Simulation summary

Formula  Symmetry  Case  Functional  Remark  Result
alpha-arsenic triselenide  -  erbium on the arsenic site, occupying 4e with 3 Se neighbours at an average 2.42 Å  r2SCAN+rVV10 with HSE06 band edges  a lower state may be missing; 4f levels left out  transition level above valence band (+2/0) 0.31 eV; transition level below conduction band (+2/0) 1.69 eV
Si(110), with one H on each top Si atom  -  etch step (*Si)(*SiH)2Si• + SF4(g) → (*Si)(*SiH)2SiF + SF3(g) (the dangling bond taking F from SF4), 1.25 nm² cell  HSE06-D3(BJ)//r2SCAN+rVV10  not checked against measurements; a structure isn't fully relaxed  reaction energy (from the separated reactants to the separated products) -1.63 eV
dissociation of adsorbed SiH2Cl2 into SiHCl2* and H* on Si-terminated NiSi2(111) bearing 5.2 CH2CHCH2 per nm²  -  lateral cell area: 1.15 nm²  optB88-vdW//rev-vdW-DF2  the same calculation in rev-vdW-DF2 missed its lab check on clean surfaces' barriers; the layer has a lower arrangement that the search missed; the barrier may be too high, as the path starts above the reactants' lowest state; the surface itself rearranges; the layer rearranges into a higher form than its reference, and a lower one may exist; the search may have missed a lower arrangement of the layer  energy of the transition state relative to the gas-phase reactant 1.43 eV; energy of the transition state less that on the clean surface, both relative to the gas 1.33 eV
wurtzite gallium nitride  P6_3mc, no. 186  tantalum interstitial, net magnetization 1 μB (q = +4), 0 μB (q = +3), metastable geometry for q = +4  DD-r2SCAN  the same atoms are lower as another defect; an unsure charge correction; such values missed their lab check  relaxation energy (charge +4, from the geometry of charge +3) 0.73 eV; Huang Rhys factor (charge +4, from the geometry of charge +3) 23; effective phonon energy (charge +4, along the +4/+3 configuration coordinate) 27 meV; relaxation energy (charge +3, from the geometry of charge +4) 0.79 eV; Huang Rhys factor (charge +3, from the geometry of charge +4) 25; effective phonon energy (charge +3, along the +4/+3 configuration coordinate) 28 meV
homogeneous gas-phase protolytic reaction between Hf(NH2)2Cl2 and NH3 producing Hf(NH2)3Cl and HCl  -  -  PW6B95-D3(BJ)//ωB97X-D3(BJ)  the same calculation in ωB97M-V missed its lab check on transition metals' reaction enthalpies  reaction enthalpy at 298 K 95.8 kJ/mol
wet-etch step in which H3PO4 in water breaks the Ge-O bond of Ge(OH)3-OSiH3 (cluster model of the oxide formed on SiGe)  -  associative pathway, 6 additional explicit waters, etchant concentration 1 mol/L  ωB97M-V/C-PCM//B3LYP-D4  this method missed its lab check  Gibbs energy of the product complex relative to the separated reactants (25 °C) 51.4 kJ/mol
Si–O bond cleavage in the silicon oxynitride cluster model Si(OH)3-OSi(NH2)3 by OH⁻ in aqueous solution  -  associative pathway, 3 additional explicit waters, etchant concentration 1 mol/L  LC-ωPBE-D3(BJ)/SMD//B3LYP-D4  this method missed its lab check; the change with temperature is unreliable  log10 of the Eyring rate per bond in s⁻¹ (80 °C, 1 mol/L of etchant) 3.1
cubic yttrium oxide  Ia-3, no. 206  yttrium vacancy, 6-fold O-coordinated Y site, mean distance 2.28 Å, total magnetic moment 0 μB for q = -1 and 1 μB for q = -2, metastable configuration for q = -2  DD-r2SCAN  one charge is never the lowest (negative U); a lower electronic state was found; the carrier changes its orbital on the way; one vibration describes it poorly; from an extrapolated curve; such barriers missed their lab check, and real ones can be far lower  classical capture barrier from the configuration-coordinate curves (electron capture at charge -1) 0.02 eV